Calculations on an As dangling bond (backed by one As, one Ga and one In) near the interface of Al2O3 on As-terminated In0.5Ga0.5As(001) (0.9 Å into the In0.5Ga0.5As from interface 1, the upper As-terminated (001) face of In0.5Ga0.5As against Al2O3) with HISS (remark: one site in one model; shallow levels aren't counted; the carrier is trapped on other atoms nearby) yield a stable charge state at the VBM of In0.5Ga0.5As of 0.00 e and a stable charge state at the CBM of In0.5Ga0.5As of -1 e.